formula; space group; theory; remark; formation energy [eV/atom]
orthorhombic K2V2Br5Cl; #38; PET-OMat-S (machine-learned potential); not the ground state; -1.37
trigonal SrAl2SiSn; #156; N12; -; -0.14